When C10H8I2N2O2Pb [C2/c] is calculated with r2SCAN+rVV10 shifted to the HSE06 gap, the onset of direct absorption at 1 per μm is 3.16 eV, the computed onset above band gap is 0.07 eV, the onset of direct absorption at 10 per μm is 3.64 eV, the direct absorption at 589 nm is 0.00 per μm and the efficiency of an ideal solar cell 0.5 μm thick by direct absorption is 3.0 %. When C7H10O6 [P21] is calculated with r2SCAN+rVV10 shifted to the HSE06 gap, the onset of direct absorption at 1 per μm is 6.50 eV, the computed onset above band gap is 0.21 eV, the onset of direct absorption at 10 per μm is 7.37 eV, the direct absorption at 589 nm is 0.00 per μm and the efficiency of an ideal solar cell 0.5 μm thick by direct absorption is 0.0 %. We ran r2SCAN shifted to the HSE06 gap on Rb$_3$Mg$_2$H$_7$ [I4/mmm, tetragonal] and found that its onset of direct absorption at 1 per μm is 4.71 eV, its computed onset above band gap is 0.46 eV, its onset of direct absorption at 10 per μm is 5.06 eV, its direct absorption at 589 nm is 0.00 per μm and its efficiency of an ideal solar cell 0.5 μm thick by direct absorption is 0.0 %. When Rb$_2$SmTbO$_4$ [P2/m, monoclinic] is calculated with r2SCAN shifted to the HSE06 gap (remark: 4f levels left out), the onset of direct absorption at 1 per μm is 5.06 eV, the computed onset above band gap is 0.14 eV, the onset of direct absorption at 10 per μm is 5.41 eV, the direct absorption at 589 nm is 0.00 per μm and the efficiency of an ideal solar cell 0.5 μm thick by direct absorption is 0.0 %. When CoSO4 [I-4] is calculated with r2SCAN+U shifted to the HSE06 gap, the onset of direct absorption at 1 per μm is 5.34 eV, the computed onset above band gap is 0.10 eV, the onset of direct absorption at 10 per μm is 6.15 eV, the direct absorption at 589 nm is 0.00 per μm and the efficiency of an ideal solar cell 0.5 μm thick by direct absorption is 0.0 %. We ran r2SCAN+rVV10 shifted to the HSE06 gap on RbPaF$_6$ [Cmme, orthorhombic] and found that its onset of direct absorption at 1 per μm is 6.77 eV, its computed onset above band gap is 0.39 eV, its onset of direct absorption at 10 per μm is 7.04 eV, its direct absorption at 589 nm is 0.00 per μm and its efficiency of an ideal solar cell 0.5 μm thick by direct absorption is 0.0 %. We ran r2SCAN+rVV10 shifted to the HSE06 gap on Hg$_3$SiTe$_2$F$_6$ [C2/m, monoclinic] and found that its onset of direct absorption at 1 per μm is 3.35 eV, its computed onset above band gap is 0.28 eV, its onset of direct absorption at 10 per μm is 3.41 eV, its direct absorption at 589 nm is 0.00 per μm and its efficiency of an ideal solar cell 0.5 μm thick by direct absorption is 1.8 %. We ran r2SCAN shifted to the HSE06 gap on Ba2Y2O5 [P4/mmm] and found that its onset of direct absorption at 1 per μm is 4.47 eV, its computed onset above band gap is 0.92 eV, its onset of direct absorption at 10 per μm is 5.29 eV, its direct absorption at 589 nm is 0.00 per μm and its efficiency of an ideal solar cell 0.5 μm thick by direct absorption is 0.0 %.